First-principles data

Task: estimate the WC result for F6 Hg1 Na1 Rb1 [P312] (keeping the CsNaHgF6 lattice).
Answer: electronic density of states near the Fermi level (within about 0.2 eV) 1.232 states/eV per atom

Task: estimate the MS-B86bl result for Mo2 N1 Zr1 [P4/nmm].
Answer: electronic density of states near the Fermi level (within about 0.2 eV) 0.519 states/eV per atom

Task: estimate the DFT (r2SCAN) result for Ge8SiC [Imm2].
Answer: electronic density of states near the Fermi level (within about 0.2 eV) 0.049 states/eV per atom

Task: estimate the HISS result for Al1 As1 Hf4 N2 [P-6m2].
Answer: electronic density of states near the Fermi level (within about 0.2 eV) 0.255 states/eV per atom

Q: What does DFT (r2SCAN) give for hexagonal ZrO [P-62m] (+5.4% shear strain between [0001] and [1-100])?
A: The electronic density of states near the Fermi level (within about 0.2 eV) is 0.032 states/eV per atom, the strain energy is 16.23 meV atom⁻¹ and the τ_shear is 7.459 GPa.

Q: What does DFT (LDA) give for Ge1 Pd1 Te1 [Pmn21]?
A: The electronic density of states near the Fermi level (within about 0.2 eV) is 0.379 states/eV per atom.

Task: estimate the DFT (LDA) result for Ag1 Mo1 Ru2 [P4/mmm].
Answer: electronic density of states near the Fermi level (within about 0.2 eV) 1.265 states/eV per atom and mean Fermi velocity ⟨vF⟩ 3.804 10⁵ m/s

Q: What does DFT (LDA) give for Y3InN [Pm-3m] (+2.25% biaxial strain in the (001) plane)?
A: The electronic density of states near the Fermi level (within about 0.2 eV) is 0.383 states/eV per atom, the strain energy is 14.31 meV atom⁻¹ and the average in-plane normal stress (+ tensile, − compressive) is 4.719 GPa.

Task: estimate the hybrid DFT (HSE06) result for O1 Ti1 Y1 [P4/nmm].
Answer: electronic density of states near the Fermi level (within about 0.2 eV) 0.678 states/eV per atom

Q: What does HSE12s+SOC give for HfGe [Fm-3m]?
A: The electronic density of states near the Fermi level (within about 0.2 eV) is 0.201 states/eV per atom and the mean Fermi velocity ⟨vF⟩ is 5.159 10⁵ m/s.

Q: What does PBEsol+SOC give for Au1 Ga2 La1 Zn1 [I-4m2]?
A: The electronic density of states near the Fermi level (within about 0.2 eV) is 0.382 states/eV per atom.

Task: estimate the revTPSS result for C1 Si1 Sn1 [P-3m1] (uniaxially strained by +3% along [1-100], zero transverse strain).
Answer: electronic density of states near the Fermi level (within about 0.2 eV) 0.134 states/eV per atom

Task: estimate the DFT (r2SCAN) result for Co5 Mn1 Ni2 [I4/mmm].
Answer: electronic density of states near the Fermi level (within about 0.2 eV) 0.561 states/eV per atom, spin polarization around the Fermi energy -51.09 % and highest spin moment of any atom 3.471 μB

Task: estimate the r2SCAN+SOC result for Ag2 Au1 Sb1 Te4 [I-42m].
Answer: electronic density of states near the Fermi level (within about 0.2 eV) 0.254 states/eV per atom

Q: What does DFT (PBEsol) give for Cl5 O1 Rb2 W1 [I4mm]?
A: The electronic density of states near the Fermi level (within about 0.2 eV) is 0.414 states/eV per atom.

Q: What does DFT (r2SCAN) give for Ag2 Au3 Cu1 [C2/m] (+1.5% uniaxial deformation along [010])?
A: The electronic density of states near the Fermi level (within about 0.2 eV) is 0.262 states/eV per atom, the strain energy is 0.287 meV atom⁻¹ and the uniaxial stress (+ tensile, − compressive) is 0.449 GPa.